Calculated properties

Compound, Space group, System, Theory, Remark, Electron affinity [eV], experimental value
InAlN2(1 1 0) surface, I-42d, slab thickness = 6.6 Å, PBE+rVV10L, -, 4.33, -
PtSe2, -, "neutral Se vacancy in a sheet, 36-atom cell", DFT-HSE06, doubtful, 4.66, -
Rb5H4Cl(0 0 1) surface, I4/mmm, slab thickness = 9.3 Å, DFT-r2SCAN, -, 0.57, -
ilmenite NaNbO3(10-11) surface, -, slab thickness = 17.7 Å, DFT-PBEsol, -, 2.69, -
CsI, -, "(001) film, about 8 Å thick", DFT-r2SCAN, -, 1.00, -
InGa2Al3As6(0 1 0) surface, Cm, slab thickness = 18.3 Å, DFT-PBEsol, -, 4.32, -
Sb2SeTe2, R3m, "sheet, 2 layers", PBE+D3(BJ), doubtful, 4.08, -
In6Te2Se3S, Cm, "two-dimensional structure, 1 ML", r2SCAN+D3(BJ), -, 4.11, -
HfSSe, P3m1, "two-dimensional structure, 2 ML", HSE06@PBE, -, 4.69, -
wurtzite AlP(10-10) surface, P6_3mc, slab thickness = 13.4 Å, DFT-PBE, -, 3.96, -
CrSBr, Pmmn, "sheet, 2 layers", DFT (LDA), -, 5.64, -
LuNiP, F-43m, "(110) surface, 8.2 Å film", DFT-HSE06, "doubtful: the step to a band edge, which was taken from another method's bands, may not hold here", 2.84, -
Ga2Al2Sb3As(11-20) surface, R3m, slab thickness = 10.8 Å, rev-vdW-DF2, -, 4.15, -
beta-GaAlO3(0 0 1) surface, -, slab thickness = 11.1 Å, DFT-PBEsol, -, 4.82, -
WMoTe4, Cm, "two-dimensional structure, 4 ML", r2SCAN+rVV10, doubtful, 4.00, -
2H-SiC, P63mc, "(10-10) surface, 8.0 Å film, hydrogen-capped", HSE06@PBE, -, 1.58, -
CdHgSeTe(11-20) surface, R3m, slab thickness = 4.5 Å, DFT-PBEsol, -, 3.73, -
ScInN2, R-3m, "(10-10) surface, 3.8 Å film", DFT-PBEsol, -, 4.01, -
rock-salt PbSe, Fm-3m, "(001) surface, 15.4 Å film", DFT-r2SCAN, -, 3.61, PbSe (Fm-3m): electron affinity 4.2 eV
anatase HfO2(0 0 1) surface, I4_1/amd, slab thickness = 10.6 Å, DFT-PBE, -, 2.24, HfO2 (phase not stated): electron affinity 2.7 eV
MgCl2, -, sheet, DFT-PBEsol, -, 2.17, -
2H-WTe2, -, "two-dimensional structure, 1 ML", r2SCAN+rVV10, -, 3.75, -
MgSiO3, C2/m, "(100) surface, 15.5 Å film", DFT-PBE, -, 3.18, -
In2GaAl2P5(11-20) surface, R3m, slab thickness = 8.0 Å, DFT-PBEsol, -, 4.13, -